Simulation summary

compound	system	theory	theoretical band gap (at the transition state) [eV]
polar Pca2₁ phase of ZrO2 with 12.5 cat.% Ce	stress-free, one Zr28Ce4O64 SQS, most favourable unconstrained ferroelectric reversal path identified in a cell of 32 f.u.	HSE06 on r²SCAN+rVV10 geometries	3.96